r2SCAN predicts that Ga3Zn3Zr2 (Pmmm, #47) has a phonon energy at which the cumulative resistivity at 77 K reaches 50% of its total of 16 meV.
r2SCAN gives beta-O2Pb (absolute temperature 600 K) an ω at 50% κ_ph accumulation of 67 1/cm and an ω at 90% κ_ph accumulation of 195 1/cm.